r2SCAN+rVV10 shifted to the HSE06 gap predicts that Cs3K2AgSb2 [R-3m] has a refractive index n (λ → ∞) of 2.54, an ε∞ of 6.46, a refractive index at 589 nm of 3.31, a static electronic birefringence of 0.309, an optical anisotropy Δn (589 nm) of 0.759 and a photon energy hν at the 1 per micron onset of direct absorption of 2.12 eV.
HSE06 gives CoCaF4 [I4/mcm] a magnitude of the largest Co magnetic moment within atomic spheres of 2.64 μ_B.
r²SCAN gives ordered LaRhGe0.5Si0.5 [P4mm] a wavelength of the reflectance dip of 620 nm and a dip reflectance of 44 %.
r²SCAN predicts that InTi2B2 [Cmmm] has a plasma frequency ωp of 3.67 eV, a Fermi velocity vF (rms) of 4.06 ×10⁵ m/s, a product of electrical resistivity ρ and carrier mean free path λ of 16.2 ×10⁻¹⁶ Ω m², a plasma frequency along the direction where it is lowest of 2.88 eV, an ωp,max of 4.55 eV and a ρλ product along the best axis of 10.9 ×10⁻¹⁶ Ω m².
r²SCAN gives ScRh5Ga4 [P4/mmm] a ρλ figure of merit along the worst transport axis of 30.1 ×10⁻¹⁶ Ω m².
r²SCAN gives Au7Ba2As [P-4m2] an atomic volume of 24.5 Å^3/atom.
r2SCAN+rVV10 predicts that TaNbSe4 [P-6m2] has a 450 nm reflectance of 36 %, a 550 nm reflectance of 32 %, a 633 nm reflectance of 30 % and a 650 nm reflectance of 30 %.
r²SCAN predicts that Pt2Rh7 [P-31m] has a CIELAB lightness L* of 92, a colour parameter a* of -1, a CIELAB b* of 3 and a chroma in the CIE L*a*b* colour space of 3.
HSE06 gives Co2NiO4 [P4_122] a magnitude of the largest Co magnetic moment within atomic spheres of 2.43 μ_B and a magnitude of the largest Ni magnetic moment within atomic spheres of 1.26 μ_B.
r²SCAN predicts that Ni2FeNb [I4/mmm] has a 450 nm reflectance of 58 %, a 550 nm reflectance of 57 %, a 633 nm reflectance of 55 % and a 650 nm reflectance of 55 %.
r²SCAN gives InZn2SbO6 [C2/c] a CBM effective mass of 0.27 mₑ.
r2SCAN+rVV10 gives MnKTe2 [I-4m2] a net spin moment of 1.00 μB/atom.
r²SCAN predicts that Al2Zn2ScAc [P-3m1] has a plasma frequency ωp of 3.83 eV, a Fermi velocity vF (rms) of 5.09 ×10⁵ m/s, a product of electrical resistivity ρ and carrier mean free path λ of 18.3 ×10⁻¹⁶ Ω m², a plasma frequency along the direction where it is lowest of 2.17 eV, an ωp,max of 4.44 eV and a ρλ product along the best axis of 14.1 ×10⁻¹⁶ Ω m².
r2SCAN+rVV10 predicts that TlSbTeSe [R3m] has a per-atom electron population of the occupied Te(5s) states of 1.8, a barycentre of the filled part of the Te 5s band referenced to the valence band edge Ev of -11.39 eV, a per-atom electron population of the occupied Te(5p) states of 4.3, a barycentre of the filled part of the Te 5p band referenced to the valence band edge Ev of -2.80 eV, a per-atom electron population of the occupied Se(4p) states of 4.5 and a barycentre of the filled part of the Se 4p band referenced to the valence band edge Ev of -3.02 eV.
r2SCAN+rVV10 gives CdBiSb [P1] a bulk modulus K of 43 GPa.
r²SCAN predicts that AgIr3Sr2Sb4 [P-4m2] has a density of electronic states at εF of 0.48 per eV per atom.